Computed values

The (101) surface of Sr2Cu6P5 (I4/mmm) (4.1 Å film) was studied in DFT (PBE), where its specific surface energy equals 0.76 J/m².
The (11-20) face of Al2AsP (P3m1) (slab thickness = 11.8 Å) was studied in DFT (PBE) (remark: doubtful: it includes the strain energy of another functional's geometry), where its specific surface energy equals 0.70 J/m².
Within MACE-MPA-0 (machine-learned potential), the (001) face of rutile-type iridium dioxide (slab thickness = 7.9 Å) is found to have a specific surface energy of 2.23 J/m².
Within DFT (PBE), the (10-11) surface of Sc2O3 (P-3m1) (10.3 Å film) (remark: doubtful: it includes the strain energy of another functional's geometry) is found to have a specific surface energy of 1.91 J/m².
Within DFT (PBE), the (010) surface of HfSiO4 (Cmmm) (6.6 Å film) is found to have a specific surface energy of 0.91 J/m².
Within SevenNet-0 (machine-learned potential), the (100) face of GeSn (Fmmm) (slab thickness = 11.0 Å) is found to have a specific surface energy of 0.23 J/m².
The (001) face of anatase-type zirconium oxide (I4_1/amd) (slab thickness = 16.2 Å) was studied in rigid-ion Morse (force field), where its specific surface energy equals 1.69 J/m². Experiment gives ZrO2 (monoclinic, P21/c) a mean surface energy of 2.9 J/m² (surface enthalpy, hydrated surface, averaged over facets, calorimetry on nanoparticles).
Within DFT (PBEsol), the (100) face of CsP2S6Tl (Imm2) (slab thickness = 14.2 Å) is found to have a specific surface energy of 0.09 J/m².
The (001) surface of rutile HfO2 (P42/mnm) (4.9 Å film) was studied in r2SCAN meta-GGA, where its specific surface energy equals 2.52 J/m².
The (001) surface of Cu (Fm-3m) (7.3 Å film) was studied in DFT (PBEsol) (remark: doubtful: it includes the strain energy of another functional's geometry), where its specific surface energy equals 1.83 J/m². Experimentally, Cu (Fm-3m) has a mean surface energy of 1.78 J/m².
Within DFT (PBEsol), the (11-20) face of PbSSeZn (P3m1) (slab thickness = 7.9 Å) (remark: doubtful: it includes the strain energy of another functional's geometry) is found to have a specific surface energy of 0.37 J/m².
The (11-20) surface of Cr3Te2Se (P-6m2) (7.6 Å film) was studied in SevenNet-l3i5 (machine-learned potential), where its specific surface energy equals 0.34 J/m².
Within WC, the (0001) face of 2H-elemental silver (slab thickness = 7.1 Å) is found to have a specific surface energy of 1.02 J/m². When Ag (Fm-3m) is measured, the mean surface energy is 1.14 J/m² (crystal-vapor).
The (111) face of cubic Sn3Y (slab thickness = 13.4 Å) was studied in PET-MAD-S 1.6 (machine-learned potential), where its specific surface energy equals 0.45 J/m².
Within DFT (PBE), the (110) face of chalcopyrite copper gallium telluride (slab thickness = 4.3 Å) is found to have a specific surface energy of 0.25 J/m².
The (110) face of Ge4NbTi (F222) (slab thickness = 4.3 Å) was studied in DFT (PBEsol), where its specific surface energy equals 1.50 J/m².